First-principles data

Task: estimate the DD-PBE0 on HSE06 geometries result for a vacancy–beryllium defect pair (VAl–BeAl) in AlN (charge -1, spin 3/2, about Cs symmetry, nucleus: N with 3 Al at 1.87 Å, 3.44 Å from the atom with the most spin) (remark: a state with opposed spins is lower; the ground state is unsure).
Answer: isotropic ¹⁴N hfcc 9.75 MHz, nitrogen-14 anisotropic hyperfine parameter (A∥ − a)/2 11.7 MHz, ¹⁴N quadrupole coupling constant e²qQ/h 5.20 MHz and Voronoi spin population of the atom 0.770 electrons

Q: What does PBEsol on HSE06 geometries give for B on C's site next to N on C's site in 3C-SiC (space group F-43m) (3C polytype, charge +1, spin 1/2, about Cs symmetry, nucleus: N with 4 Si at 1.88 to 1.92 Å, part of the defect, 3.11 Å from the atom with the most spin)?
A: The isotropic ¹⁴N hfcc is -0.42 MHz, the nitrogen-14 anisotropic hyperfine parameter (A∥ − a)/2 is 0.03 MHz, the ¹⁴N quadrupole coupling constant e²qQ/h is -0.35 MHz and the Voronoi spin population of the atom is -0.001 electrons.

Q: What does r²SCAN on HSE06 geometries give for a vacancy–magnesium defect pair (VN–MgB) in c-BN (charge -1, spin 1/2, about Cs symmetry, nucleus: N with 4 B at 1.54 to 1.58 Å, 1.54 Å from the atom with the most spin, mean of 2 alike) (remark: in a test radical the isotropic part was over 25% off the all-electron value)?
A: The isotropic ¹⁴N hfcc is 8.12 MHz and the nitrogen-14 anisotropic hyperfine parameter (A∥ − a)/2 is 1.83 MHz.

Q: What does r²SCAN on HSE06 geometries give for a nitrogen–nitrogen defect pair (NO–NO) in Si₂N₂O (space group Cmc2₁) (charge +1, spin 1/2, about Cs symmetry, nucleus: N with 3 Si at 1.71 to 1.74 Å, 3.66 Å from the atom with the most spin, mean of 2 alike) (remark: in a test radical the isotropic part was over 25% off the all-electron value)?
A: The isotropic ¹⁴N hfcc is 3.62 MHz and the nitrogen-14 anisotropic hyperfine parameter (A∥ − a)/2 is 0.78 MHz.